Computed values

Ga2O3 in the amorphous state, Ga atom (bonded to 4 O and 1 H; to 5 O without the defect; 1.97 Å from the defect) at an O vacancy holding two H (charge 0; as two H on metals; the missing O was bonded to 4 Ga; nearest metals Ga at 1.8 Å, Ga at 2.1 Å, Ga at 2.2 Å, Ga at 2.3 Å and Ga at 3.2 Å) by LAK on r2SCAN geometries (remark: such values missed their lab check; a learned potential made the glass) => quadrupole interaction constant C_Q of the ⁷¹Ga nucleus 15.2 MHz
InGaZnO4 in the amorphous state, Ga atom (neighbours O at 1.82, 1.83 and 1.84 Å; H at 1.60 Å; nearest metal Ga at 2.84 Å; 1.6 Å from the defect) at an O vacancy holding one H (charge -1; as H on metal; the missing O was bonded to 1 Ga and 2 Zn; nearest metals Zn at 1.9 Å, Ga at 2.0 Å, Zn at 2.1 Å, Ga at 2.6 Å and Zn at 2.9 Å) by HSE06 on r2SCAN geometries (remark: such values missed their lab check; a learned potential made the glass; metals trap two of the electrons, and in HSE06 such forms are almost never as stable as charge +1; includes a lasting rearrangement of the glass) => quadrupole interaction constant C_Q of the ⁷¹Ga nucleus -8.1 MHz, EFG tensor asymmetry 0.46
amorphous phase of In-Ga-Zn-O with 1:1:2 cation stoichiometry, Ga atom (bonded to 6 O; 3.80 Å from the defect) at interstitial H (charge +1; as a hydroxyl; nearest metals Zn at 2.2 Å, Zn at 2.5 Å, In at 2.6 Å, In at 2.8 Å and In at 2.8 Å) by HSE06 on r2SCAN geometries (remark: such values missed their lab check; a learned potential made the glass) => quadrupole interaction constant C_Q of the ⁷¹Ga nucleus -12.5 MHz